DFT results

Calculations on Ti2ZrC (C2/m) with GGA-PBEsol (remark: without LO-TO splitting) yield a maximum zone-center phonon frequency (no LO-TO splitting) of 658 cm^-1.
With PET-OMAD-S (machine-learned potential), we obtain for LiHfRhSn (F-43m) (remark: without LO-TO splitting) a maximum zone-center phonon frequency (no LO-TO splitting) of 383 cm^-1.